{"compound": "reaction Ir(cod)(Cp)* → Ir(Cp)* + cod* on Ir(211) precovered with 5.5 H per nm²", "system": "1.82 nm² cell, cod: 1,5-cyclooctadiene", "method": "RPBE//rev-vdW-DF2", "remark": "an adsorbate's ring lies on the surface, and has nearly left its metal; the barrier may be far too high, as the path may not begin at the reactant's lowest pose; DFT didn't follow the whole path; the reactant is unbound in this method, so this means little", "energy barrier for the surface reaction from the adsorbed initial state [eV]": 0.21}
{"compound": "amorphous Ga-Zn-O with Ga:Zn = 5:1", "system": "Ga atom (bonded to 5 O at 1.87 to 1.99 Å), pristine, quenched model 5", "method": "HSE06 on r2SCAN geometries", "remark": "such values missed their lab check; a learned potential made the glass", "C_Q (e²qQ/h) of ⁷¹Ga [MHz]": 22.8}
{"compound": "OH/H-terminated GaAs(110) (one OH on each top-layer Ga, one H on each top-layer As)", "system": "C atom (in C2H6Al; bonded to 3 H and Al; one of 2 alike) of the adsorbed product of the step O-H* + AlMe3 → O-AlMe2* + CH4, adsorbate coverage of 0.74 per nm²", "method": "HSE06 ΔSCF on r2SCAN+rVV10 geometries", "remark": "not checked against measurements; the surface is metastable, as it has a lower form; the product may have lower forms", "shift in C 1s binding energy from that of C bonded to 3 H and Al in gaseous trimethylaluminum (TMA) [eV]": -1.93}
{"compound": "rutile TiO₂", "space_group": "P4₂/mnm", "system": "magnesium on the titanium site (Mg_Ti), net magnetization 0 μB (q = 0), 1 μB (q = -1), metastable geometry for q = -1", "method": "HISS", "remark": "the same atoms are lower as another defect; one charge is never the lowest (negative U); depends on the cell's size; such values missed their lab check", "vertical electron photoionization energy of the defect in charge state -1 [eV]": 2.04}